Computed values

[r²SCAN] MgCoIO6 in P312: calculated energy band gap = 2.13 eV